DFT results

HSE06 + SOC predicts that La4 N2 S1 Se2 (#12) has a largest principal value of the undoped σ/τ tensor at 900 K of 0.00049 ×10¹⁸ per Ω m s, an intrinsic conductivity per relaxation time σ/τ at 900 K along the second most conductive axis of 0.00030 ×10¹⁸ per Ω m s and a smallest principal value of intrinsic σ/τ at 900 K of 0.00021 ×10¹⁸ per Ω m s.

r²SCAN+rVV10 predicts that Mg1 Sr1 Te2 (#166) (for T = 300 K) has an intragranular κ_lat along the a axis (grain size 100 nm) of 1.6 W/mK, a b-axis κph within one 100 nm crystallite of 1.6 W/mK and a grain-interior phonon thermal conductivity parallel to c at 100 nm grain size of 2.1 W/mK.

DFT-r2SCAN predicts that MgZn7O8 (Cm) has a large-polaron binding energy for holes of 166 meV and a Fröhlich binding energy for electrons of 60 meV.

r²SCAN + SOC predicts that positive charge carriers (holes) in Ge3 S2 Se1 (#11) (remark: The undoped crystal's own electrons and holes change the coefficient by 10 μV/K or more up to 10¹⁸ per cm³ at 600 K and up to 10¹⁹ at 900 K, and the second set's often at heavier doping and lower temperature too. Those values, of which some even have their sign reversed, hang on the gap, and on giving electrons and holes the same relaxation time. r2SCAN usually makes a gap too narrow. HSE06 gives these bands a gap of 0.88 eV) has a (PF/τ)_max (600 K, abs(S) ≥ 100 μV/K) of 13 ×10¹⁰ W/(m K² s).

r²SCAN + SOC predicts that positive charge carriers (holes) in gamma-BaAlF5 (#4) (remark: The holes are so heavy that they may hop rather than move in bands, which the calculation assumes) has a maximum PF/τ at 300 K of 6.6 ×10¹⁰ W/(m K² s), a maximum PF/τ at 600 K of 9.1 ×10¹⁰ W/(m K² s) and a maximum PF/τ at 900 K of 11 ×10¹⁰ W/(m K² s).

r²SCAN + SOC gives S2 Zr1 (#166) (remark: The undoped crystal's own electrons and holes change the coefficient by 10 μV/K or more up to 10¹⁸ per cm³ at 900 K, and the second set's often at heavier doping and lower temperature too. Those values hang on the gap, and on giving electrons and holes the same relaxation time. r2SCAN usually makes a gap too narrow. HSE06 gives these bands a gap of 1.62 eV) an intrinsic conductivity normalised by the relaxation time τ at 600 K of 0.00025 ×10¹⁸ per Ω m s and an intrinsic conductivity normalised by the relaxation time τ at 900 K of 0.016 ×10¹⁸ per Ω m s.

DFT-r2SCAN gives kilchoanite (Ca3Si2O7) an ε(0) of 8.4.

HSE06 + SOC gives CB electrons in O2 Sn1 (#60) an absolute Seebeck coefficient S(T = 900 K) at doping level N = 1e+18 cm⁻³ of -447 uV/K, an absolute Seebeck coefficient S(T = 900 K) at doping level N = 1e+19 cm⁻³ of -254 uV/K and an absolute Seebeck coefficient S(T = 900 K) at doping level N = 1e+20 cm⁻³ of -94 uV/K.